Calculated properties

tetragonal In<sub>4</sub>SbSe<sub>3</sub> (I4/mmm), neutral Sb<sub>Se</sub> defect (site 2 of 2), 32-atom cell, μ<sub>i</sub> = μ<sub>i</sub>(pure element) by PET-MAD-S 1.6 (machine-learned potential) => formation energy 1.04 eV
tetragonal Al<sub>3</sub>Fe<sub>4</sub>(0 0 1) surface (I4/mmm), 9.8 Å slab by DFT-LDA => calculated energy gap 0.00 eV